Calculated properties

MgB2GeN4 (I-42m), at 4 GPa; DFT (PBEsol); static εr: 10.8
MgZn2CdTe4 (Pm); DFT (PBEsol) (remark: doubtful); static εr: 10.8
LiBiOSe (P4/nmm), -0.75% biaxial strain in the (001) plane; DFT (PBEsol); static εr: 51.1
CdZn2Te3 (Cc), +1.5% biaxial strain in the (001) plane; DFT (r2SCAN); static εr: 11.0
chalcopyrite magnesium germanium phosphide, +0.8% strain applied along the [001] axis; r²SCAN+D3(BJ); static εr: 10.5
Cs2SiS3 (C2/m); DFT (PBEsol); static εr: 8.2
In2SnTe2S3 (P1); DFT (r2SCAN) (remark: doubtful); static εr: 10.7
Mg4SnSe5 (Immm); DFT (PBEsol) (remark: doubtful); static εr: 34.0